DFT results

a-InGaZnO4 at a low density of 5.24 g/cm³, O atom (neighbours Ga at 1.83 Å (which has 3 O), In at 2.15 Å (5 O), In at 2.17 Å (5 O); 2.78 Å from the defect) at an O vacancy (charge +1; the missing O was bonded to 2 Ga and 2 Zn; nearest metals Ga at 1.7 Å, Zn at 2.1 Å, Zn at 2.3 Å, Ga at 2.6 Å and Zn at 3.5 Å) by DFT-r2SCAN (remark: a learned potential made the glass; the structure isn't a minimum in HSE06; this form is never the stable one in HSE06) => integrated s spin density within the atom's PAW sphere 0.007 electrons, p contribution to the atom's net spin in its projector augmented-wave (PAW) sphere 0.052 electrons